DFT results

## low-density a-InGaZnO4 model with ρ = 5.53 g·cm⁻³, O atom (neighbours Ga at 1.81 Å (which has 5 O), Zn at 2.00 Å (5 O), In at 2.06 Å (6 O), Zn at 2.45 Å (5 O); 2.5 Å from the defect) at interstitial H (charge -1; as H on metal; nearest metals Zn at 1.7 Å, Ga at 1.8 Å, Zn at 2.2 Å, Ga at 2.9 Å and Ga at 3.1 Å)
DFT-r2SCAN results
remark: not checked against measurements; a learned potential made the glass; usually not the lowest form at this charge; without the cell's charged background, about 0.2 eV higher per unit of positive charge; with the core hole its sign may differ
initial-state O 1s binding-energy shift (relative to its element's mean in the defect-free film): -0.52 eV
initial-state O 1s binding-energy shift (relative to the same atom without the defect): -0.40 eV